At the LDA level, hexagonal ReB2 (P63/mmc, No. 194) shows a D(E) averaged from about 0.2 eV below to about 0.2 eV above EF of 0.213 states/eV per atom. According to PBEsol, Pb3MgSnS5 (I4mm, No. 107) (+3% biaxial strain in the (100) plane) has a volume per atom of 25.0 Å^3/atom. According to revTPSS, InGaPSb (R3m) (+6.75% shear strain between [0001] and [1-100]) has a D(E) averaged from about 0.2 eV below to about 0.2 eV above EF of 0.152 states/eV per atom and a mean carrier speed at the Fermi energy of 3.632 10⁵ m/s. At the PBE+U level, Mg3FeNi8O16 (R3m, No. 160) shows a length of lattice vector a of 5.912 Å and a c of 28.96 Å. At the LDA level, Ru3RhN (Pm-3m, No. 221) (remark: doubtful) shows a D(E) averaged from about 0.2 eV below to about 0.2 eV above EF of 0.956 states/eV per atom. At the MACE-MPA-0 (machine-learned potential) level, ordered Sn0.2Ge0.4Si0.4 (Cm, No. 8) (-2% biaxial strain in the (100) plane) shows a strain energy Es of 7.648 meV per atom and a mean in-plane stress (negative in compression) of -2.575 GPa. At the PW91 level, WSiC2 (P3m1, No. 156) shows a D(E) averaged from about 0.2 eV below to about 0.2 eV above EF of 0.384 states/eV per atom. At the optB88-vdW level, Ti5Al2C3 MAX phase (remark: doubtful: it includes the strain energy of another functional's geometry) shows a formation energy of -0.84 eV/atom. At the PBEsol level, LuGaO3 (P3m1, No. 156) (-2.4% biaxial strain in the (0001) plane) shows a strain energy Es of 13.32 meV per atom and a mean in-plane stress (negative in compression) of -7.589 GPa. According to PBE, GeSiO4 (C2221) (+2% uniaxial strain along [001], other dimensions held) has a reciprocal of the direction-averaged inverse hole effective mass of 2.696 m_0. According to PBEsol, PbGe3 (P-4m2, No. 115) (on the lattice of SnGe3) has an elastic modulus C44 of 33.75 GPa, a ν_VRH of 0.317, a longitudinal sound velocity vl (polycrystalline) of 3.824 km s⁻¹, an isotropic aggregate VS of 1.980 km s⁻¹ and a Debye temperature ΘD from the average sound velocity of 223.6 K. At the PBE level, ordered AgGa0.5Al0.5S2 (I-4, No. 82) shows a reciprocal of the direction-averaged inverse hole effective mass of 0.598 m_0.